First-principles data

An ordered monolayer of the phosphonic acid C11H23O3P (R-PO(OH)2 → RPO3H* + H*, R = undec-10-enyl, H* on a surface anion) on bare wurtzite ZnO(10-10) was studied in r²SCAN+rVV10 on rev-vdW-DF2 geometries (remark: not checked against measurements; a small difference, which magnifies errors; at one density or more, a proton has passed between the heads, so the equation gives their average form), where its energy change per molecule added on taking the packing density from 2.98 to 3.98 per nm² (negative if energy is released) equals -3.0 eV.
An ordered monolayer of the phosphonic acid C11H25O3P (R-PO(OH)2 → RPO3H* + ½ H2, R = undecyl) on clean Pt(111) was studied in optB88-vdW on rev-vdW-DF2 geometries (remark: not checked against measurements; a small difference, which magnifies errors), where its energy change per molecule added on taking the packing density from 3.75 to 4.28 per nm² (negative if energy is released) equals -1.6 eV.
An ordered monolayer of the phosphonic acid C11H23O3P (R-PO(OH)2 → RPO3H* + ½ H2, R = undec-10-enyl) on unmodified RuAl (110) surface was studied in r²SCAN+rVV10 on rev-vdW-DF2 geometries (remark: not checked against measurements; r2SCAN+rVV10's magnetism here may be an artefact; a small difference, which magnifies errors), where its energy change per molecule added on taking the packing density from 3.19 to 3.99 per nm² (negative if energy is released) equals -2.7 eV.
Within BEEF-vdW on rev-vdW-DF2 geometries, an ordered monolayer of the amine C18H39N (R-NH2 → RNH2*, R = octadecyl) on unmodified GaN (10-10) surface (remark: not checked against measurements; a small difference, which magnifies errors; at one density or more, protons moved, so the layer isn't quite the equation's product) is found to have an energy change per molecule added on taking the packing density from 2.43 to 3.04 per nm² (negative if energy is released) of -3.1 eV and an energy change per molecule added on taking the packing density from 3.04 to 4.06 per nm² (negative if energy is released) of -2.0 eV.
Within r²SCAN+rVV10 on rev-vdW-DF2 geometries, an ordered monolayer of the thiol C11H24OS (R-SH → RS* + H*, R = 11-hydroxyundecyl, H* on a surface anion) on unmodified AlN (10-10) surface (remark: not checked against measurements; a small difference, which magnifies errors) is found to have an energy change per molecule added on taking the packing density from 2.59 to 3.24 per nm² (negative if energy is released) of -3.8 eV and an energy change per molecule added on taking the packing density from 3.24 to 4.32 per nm² (negative if energy is released) of -4.3 eV.
Within BEEF-vdW on rev-vdW-DF2 geometries, an ordered monolayer of the sulfonic acid C6H6O3S (R-SO3H → RSO3* + ½ H2, R = phenyl) on bare Cu(100) (remark: not checked against measurements; a small difference, which magnifies errors) is found to have an energy change per molecule added on taking the packing density from 3.94 to 4.51 per nm² (negative if energy is released) of -0.4 eV and an energy change per molecule added on taking the packing density from 4.51 to 5.26 per nm² (negative if energy is released) of 2.3 eV.
Within BEEF-vdW on rev-vdW-DF2 geometries, an ordered monolayer of the thiol C6HF5S (R-SH → RS* + ½ H2, R = pentafluorophenyl) on clean Ta(110) (remark: not checked against measurements; a small difference, which magnifies errors; at one density or more, a packing with broken molecules is lower, so the layer may not last) is found to have an energy change per molecule added on taking the packing density from 3.72 to 4.35 per nm² (negative if energy is released) of -2.1 eV.
An ordered monolayer of the sulfonic acid C6H6O3S (R-SO3H → RSO3* + H*, R = phenyl, H* on a surface anion) on pristine (1-102) face of the α polymorph of Al2O3 was studied in BEEF-vdW on rev-vdW-DF2 geometries (remark: not checked against measurements; a small difference, which magnifies errors), where its energy change per molecule added on taking the packing density from 2.74 to 4.11 per nm² (negative if energy is released) equals -2.9 eV.
An ordered monolayer of the thiol C6HF5S (R-SH → RS* + H*, R = pentafluorophenyl, H* on a surface anion) on WO3(001) (monoclinic, clean surface) was studied in rev-vdW-DF2 (remark: not checked against measurements; a small difference, which magnifies errors; at one density or more, protons moved, so the layer isn't quite the equation's product), where its energy change per molecule added on taking the packing density from 1.84 to 3.69 per nm² (negative if energy is released) equals -0.9 eV.
Within r²SCAN+rVV10 on rev-vdW-DF2 geometries, an ordered monolayer of the thiol C4H10S (R-SH → RS* + H*, R = butyl, H* on a surface anion) on unmodified MgO (100) surface (remark: not checked against measurements; a small difference, which magnifies errors; at one density or more, protons moved, so the layer isn't quite the equation's product) is found to have an energy change per molecule added on taking the packing density from 3.25 to 3.79 per nm² (negative if energy is released) of 0.1 eV and an energy change per molecule added on taking the packing density from 3.79 to 4.55 per nm² (negative if energy is released) of -1.6 eV.
Within r²SCAN+rVV10 on rev-vdW-DF2 geometries, an ordered monolayer of the thiol C11H22S (R-SH → RS* + ½ H2, R = undec-10-enyl) on clean Ir(111) (remark: not checked against measurements; a thicker slab probably binds a little more strongly; a small difference, which magnifies errors) is found to have an energy change per molecule added on taking the packing density from 3.93 to 4.49 per nm² (negative if energy is released) of -2.4 eV and an energy change per molecule added on taking the packing density from 4.49 to 5.24 per nm² (negative if energy is released) of -1.0 eV.
Within r²SCAN+rVV10 on rev-vdW-DF2 geometries, an ordered monolayer of the phosphonic acid C11H25O3P (R-PO(OH)2 → RPO3H* + H*, R = undecyl, H* on a surface anion) on bare rutile SnO2(110) (remark: not checked against measurements; sensitive to the slab's thickness; a small difference, which magnifies errors; at one density or more, a proton has passed between the heads, so the equation gives their average form; at one density or more, protons moved, so the layer isn't quite the equation's product) is found to have an energy change per molecule added on taking the packing density from 2.33 to 3.11 per nm² (negative if energy is released) of -3.0 eV.